Calculated properties

- Ba1 Ni1 O2 [Cmcm, orthorhombic]: r2SCAN with HSE06 band edges (remark: only lower bounds) p type limit above valence band -2.09 eV, n type limit below conduction band 0.75 eV